{"compound": "CaLaSb4", "space_group": "Cmmm, no. 65", "method": "r2SCAN+rVV10", "total DOS at the Fermi energy calculated with SOC [per eV per atom]": 0.31}
{"compound": "Y3Mg3IrPtCu", "space_group": "P-6, no. 174", "method": "r2SCAN", "total DOS at the Fermi energy calculated with SOC [per eV per atom]": 0.73, "atomization energy per atom with SOC [eV atom⁻¹]": 4.28}
{"compound": "NiIr3B3", "space_group": "R-3, no. 148", "method": "r2SCAN", "total DOS at the Fermi energy calculated with SOC [per eV per atom]": 0.39, "atomization energy per atom with SOC [eV atom⁻¹]": 6.24}
{"compound": "CePtCd", "space_group": "P-62m, no. 189", "method": "r2SCAN", "total DOS at the Fermi energy calculated with SOC [per eV per atom]": 1.10}
{"compound": "Y3Mg3IrCuAu", "space_group": "P-6, no. 174", "method": "r2SCAN", "total DOS at the Fermi energy calculated with SOC [per eV per atom]": 0.81}
{"compound": "Pt2ZnAl2", "space_group": "P4/mbm, no. 127", "method": "r2SCAN", "total DOS at the Fermi energy calculated with SOC [per eV per atom]": 0.24, "atomization energy per atom with SOC [eV atom⁻¹]": 4.57}
{"compound": "La2PtCuSi4", "space_group": "Amm2, no. 38", "method": "r2SCAN", "total DOS at the Fermi energy calculated with SOC [per eV per atom]": 0.24, "atomization energy per atom with SOC [eV atom⁻¹]": 5.29}
{"compound": "YAu8Zn2", "space_group": "C2/m, no. 12", "method": "r2SCAN", "total DOS at the Fermi energy calculated with SOC [per eV per atom]": 0.21}